Simulation summary

When trigonal TiZnB (P-3m1) is calculated with r2SCAN+rVV10, the formation enthalpy is -0.59 eV atom⁻¹. We ran BEEF-vdW on TiZrSSe3 (P3m1) and found that its formation enthalpy is -1.28 eV atom⁻¹. We ran r2SCAN+D4 on orthorhombic KNa<sub>2</sub>ZnH<sub>5</sub> (Immm) and found that its formation enthalpy is -0.21 eV atom⁻¹. We ran vdW-DF2 on rhombohedral La<sub>3</sub>Au<sub>3</sub>Bi<sub>2</sub>SbH<sub>3</sub> (R3) and found that its formation enthalpy is -0.60 eV atom⁻¹. We ran DFT (LDA) on cubic ordered Sr<sub>0.5</sub>Ca<sub>0.5</sub>Al<sub>0.5</sub>Ga<sub>0.5</sub> (F-43m) and found that its formation enthalpy is -0.29 eV atom⁻¹. We ran DFT-PBEsol on rhombohedral CaPbSSe (R3m) and found that its formation enthalpy is -1.31 eV atom⁻¹. We ran r2SCAN-L on tetragonal ReAlGe (P4/nmm) and found that its formation enthalpy is -0.19 eV atom⁻¹. We ran DFT-HSE06 on rhombohedral ordered CdSe<sub>0.8</sub>Te<sub>0.2</sub> (R3m) and found that its formation enthalpy is -0.72 eV atom⁻¹. When orthorhombic CaAuSi (Pmma) is calculated with DFT-r2SCAN, the formation enthalpy is -0.65 eV atom⁻¹. When cubic YPt<sub>5</sub> (F-43m) is calculated with r2SCAN+SOC, the formation enthalpy is -0.65 eV atom⁻¹. We ran r2SCAN+D3(BJ)-ATM on ScGaSe2O6F2 (Pm) (remark: doubtful: it includes the strain energy of another functional's geometry) and found that its formation enthalpy is -2.00 eV atom⁻¹. We ran DFT-HSE06 on tetragonal LaCd<sub>2</sub>HgSi (I4mm) and found that its formation enthalpy is -0.41 eV atom⁻¹. We ran optB88-vdW on In3Al4P6As (R3m) (remark: doubtful: it includes the strain energy of another functional's geometry) and found that its formation enthalpy is -0.48 eV atom⁻¹. When GaAl3N3As (R3m) is calculated with DFT-HSE06 (remark: doubtful: it includes the strain energy of another functional's geometry), the formation enthalpy is -0.70 eV atom⁻¹. We ran rev-vdW-DF2 on CsRb2LuI6 (R3) and found that its formation enthalpy is -1.76 eV atom⁻¹. When cubic ScRhCu<sub>4</sub> (F-43m) is calculated with DFT-PBEsol, the formation enthalpy is -0.27 eV atom⁻¹.